Within GGA-PBEsol, a TiNbSi$_4$(1 1 0) slab [F222, no. 22] (8.3 Å slab) is found to have a surface energy of 2.64 J/m^2.